{"formula": "O interstitial near the interface between Al₂O₃ and As-terminated In₀.₅Ga₀.₅As(001)", "case": "8.6 Å into the In0.5Ga0.5As from interface 1, the upper As-terminated (001) face of In0.5Ga0.5As against Al2O3, bonded to 1 As + 1 Ga at charge 0, bonded to 2 Ga + 2 In at charge -2", "xc": "r2SCAN", "remark": "one site in one model; shallow levels aren't counted", "equilibrium defect charge state across the full band gap of In₀.₅Ga₀.₅As [e]": 0.00}